{"compound": "the reaction SiHCl3* → SiHCl2* + Cl* on Mo(111)", "method": "r2SCAN+rVV10//rev-vdW-DF2", "remark": "not checked against measurements", "energy of reaction with all species adsorbed separately [eV]": -3.17}
{"compound": "the reaction H2* → 2 H* on Ru(0001) precovered with 11.8 O per nm²", "system": "1.02 nm² cell", "method": "r2SCAN+rVV10//rev-vdW-DF2", "remark": "not checked against measurements; a stray imaginary mode, so a lower structure may lie near", "energy of reaction with all species adsorbed separately [eV]": -0.42}